1. WMoS$_{4}$ (tungsten molybdenum sulfide) in P$\bar{6}$m2: PBE+D3(BJ) (remark: without LO-TO splitting) top optical phonon 467 cm⁻¹
2. RbVCl$_{3}$ (rubidium vanadium chloride) in P6$_{3}$/mmc, +2.25% (0001) biaxial strain, out-of-plane dimension fixed: MACE-MPA-0 (machine-learned potential) (remark: without LO-TO splitting) top optical phonon 250 cm⁻¹
3. TiGe (titanium germanide) in Fm$\bar{3}$m, cell parameters taken from ZrGe: LDA elastic constant C44 12.13 GPa, Poisson's ratio (Hill average) 0.330, longitudinal speed of sound in a polycrystal 4.168 km/s, transverse speed of sound in a polycrystal 2.100 km/s, elastic Debye temperature 261.4 K
4. Mn$_{5}$Se$_{8}$ (manganese selenide) in C2/m: PBE volume 21.3 Å³ per atom
5. Mg$_{3}$Zn$_{5}$Se$_{8}$ (magnesium zinc selenide) in Pm: MACE-MPA-0 (machine-learned potential) (remark: without LO-TO splitting) top optical phonon 290 cm⁻¹
6. Pt2Ni2GeSi3 in Pm, +0.8% biaxial strain in the (001) plane: PET-OMat-S (machine-learned potential) energy relative to the unstrained cell 1.195 meV/atom, mean in-plane stress, positive in tension 1.704 GPa
7. Na$_{2}$FeO$_{3}$ (sodium iron oxide) in Cmc2$_{1}$, (001)-plane biaxial strain: +0.5%: SevenNet-0 (machine-learned potential) volume 14.7 Å³ per atom
8. HfSSe, freestanding sheet: LDA mean distance to the nearest neighbour 2.551 Å, height between the outermost atoms 2.997 Å, lattice constant a 3.620 Å, mean distance from the Hf site to its 6 nearest neighbours 2.573 Å
9. EuMnO$_{2}$ (europium manganese oxide) in R$\bar{3}$m, (0001)-plane biaxial strain: +1%: PBE (remark: not the ground state; doubtful) density of states within about 0.2 eV of the Fermi level 0.959 states/eV per atom, spin polarisation near the Fermi level 63.34 %
10. Ga$_{3}$AlO$_{6}$ (gallium aluminum oxide) in Cm, at a pressure of 2 GPa: PBE lattice constant a 12.31 Å, lattice constant b 3.046 Å, lattice constant c 5.806 Å, density 5.210 g/cm³, mean distance to the nearest neighbour 1.847 Å, shortest distance from Al to its first shell of neighbours 1.786 Å
11. PbSn3O4, sheet, -1.2% uniaxial strain along a shortest lattice vector: PBEsol (remark: doubtful) electron affinity 2.12 eV
12. Sn$_{3}$HfSe$_{6}$S$_{2}$, freestanding sheet, isotropic in-plane strain of +1.5%: r2SCAN mean electron mass 0.31 electron masses